{"formula": "Sc,Ta-codoped polar orthorhombic Hf0.5Zr0.5O2 (Pca2₁) with 6.25% Sc and 6.25% Ta on the cation sites", "case": "stress-free, one quasi-random Hf14Zr14Sc2Ta2O64 cell, uniform polarization reversal with oxygen crossing the cation planes, through Pbcm", "xc": "HSE06 on r²SCAN+rVV10 geometries", "calculated electronic band gap (at the transition state) [eV]": 5.2}
{"formula": "wurtzite BeO, 180° domain wall, (10-10) wall plane", "case": "the zigzag inversion boundary IDB*, at -4% biaxial strain across the polar axis", "xc": "HSE06 on r²SCAN+rVV10 geometries", "remark": "not checked against measurements; small changes of the gap are unreliable", "calculated electronic band gap (of a single domain, on the supercell's k-mesh) [eV]": 10.1, "calculated electronic band gap (with the walls, on the supercell's k-mesh) [eV]": 10.2, "VBM energy measured from the VBM of a single domain [eV]": -0.04, "CBM relative to the single-domain CBM [eV]": 0.00}
{"formula": "NaCl-type strontium oxide", "xc": "G0W0@PBEsol on r²SCAN+rVV10 geometries", "remark": "not checked against measurements", "calculated electronic band gap [eV]": 5.3, "measured": "band gap 5.7 eV"}
{"formula": "tetragonal (P42/nmc) Hf0.5Zr0.5O2 with Al on 12.5% of the cation sites and Ta on 12.5% of the cation sites", "case": "stress-free, one quasi-random Hf12Zr12Al4Ta4O64 cell", "xc": "HSE06 on r²SCAN+rVV10 geometries", "remark": "not checked against measurements; the tetragonal cell is distorted, and is tetragonal only on average", "calculated electronic band gap (counting any defect levels) [eV]": 5.2}
{"formula": "polar orthorhombic (Pca21) HfO2 with Zn on 9.38% of the cation sites and compensating vacancies on 4.69% of the O sites", "case": "stress-free, one quasi-random Hf29Zn3O61 cell", "xc": "HSE06", "remark": "not checked against measurements", "calculated electronic band gap (counting any defect levels) [eV]": 5.1}
{"formula": "yttrium- and scandium-doped Pca2_1 ZrO2 with the two dopants on 3.12% and 3.12% of the cation sites respectively and 1.56% of the O sites vacant for charge compensation", "case": "stress-free, one quasi-random Zr30YScO63 cell, uniform polarization reversal through the tetragonal structure", "xc": "HSE06 on r²SCAN+rVV10 geometries", "calculated electronic band gap (at the transition state) [eV]": 5.2}
{"formula": "monoclinic P21/c ZrO2 doped with 6.25% Ti on the cation sites", "case": "clamped to the polar phase's (111) plane at -1% biaxial strain, in its own lowest orientation, one quasi-random Zr30Ti2O64 cell", "xc": "HSE06 on r²SCAN+rVV10 geometries", "remark": "not checked against measurements; the monoclinic phase is strongly distorted", "calculated electronic band gap (counting any defect levels) [eV]": 5.1}
{"formula": "cubic zinc-blende GaN with 8.33% of the cations substituted by La", "case": "stress-free, one quasi-random Ga44La4N48 cell", "xc": "PBEsol", "remark": "the same calculation in HSE06 missed its lab check", "calculated electronic band gap (counting any defect levels) [eV]": 1.4}
{"formula": "polar orthorhombic (Pca21) HfO2 with uncompensated vacancies on 1.56% of the O sites", "case": "(111) film at 0% biaxial strain, Hf32O63 cell", "xc": "HSE06 on r²SCAN+rVV10 geometries", "remark": "not checked against measurements", "calculated electronic band gap (counting any defect levels) [eV]": 2.8}
{"formula": "orthorhombic Ta3Br7", "sg": "#64", "xc": "RPBE//rev-vdW-DF2", "remark": "on a k-mesh that can miss the band edges", "calculated electronic band gap [eV]": 1.3}
{"formula": "polar orthorhombic (Pca21) Hf0.5Zr0.5O2 with Ti on 6.25% of the cation sites", "case": "clamped to the polar phase's (001) plane at +3% biaxial strain, in its own lowest orientation, one quasi-random Hf15Zr15Ti2O64 cell", "xc": "r2SCAN", "remark": "not checked against measurements", "calculated electronic band gap (counting any defect levels) [eV]": 3.6}
{"formula": "RP Sr5Ti4O13", "case": "(001) film at +2% biaxial strain, space group Cmc21", "xc": "DD-PBE0 on r²SCAN+rVV10 geometries", "remark": "not checked against measurements", "calculated electronic band gap [eV]": 3.7}
{"formula": "wurtzite ZnO with Mg on 58.3% of the cation sites", "case": "stress-free, one quasi-random Mg28Zn20O48 cell", "xc": "HSE06 on r²SCAN+rVV10 geometries", "remark": "this method missed its lab check", "calculated electronic band gap (counting any defect levels) [eV]": 3.9}
{"formula": "wurtzite AlN with Ti on 4.17% of the cation sites and C on 4.17% of the anion sites", "case": "stress-free, one quasi-random Al46Ti2C2N46 cell", "xc": "r2SCAN", "remark": "the same calculation in HSE06 missed its lab check", "calculated electronic band gap (counting any defect levels) [eV]": 3.8}
{"formula": "layered hexagonal (held flat) AlN with In on 16.7% of the cation sites", "case": "clamped to the wurtzite phase's (0001) plane at -3% biaxial strain, one quasi-random Al40In8N48 cell", "xc": "HSE06 on r²SCAN+rVV10 geometries", "remark": "this method missed its lab check", "calculated electronic band gap (counting any defect levels) [eV]": 3.1}
{"formula": "rock salt ZnO with Cd on 8.33% of the cation sites", "case": "stress-free, one quasi-random Zn44Cd4O48 cell", "xc": "HSE06 on r²SCAN+rVV10 geometries", "remark": "this method missed its lab check", "calculated electronic band gap (counting any defect levels) [eV]": 2.4}